DFT results

We ran r²SCAN on W2Nb2VCr3C6 (Pm) and found that its volume is 10.4 Å³/atom.
We ran BLYP on V8Ga2PbSi (I4/mmm) and found that its density of states within about 0.4 eV of the Fermi level is 0.785 states/eV per atom.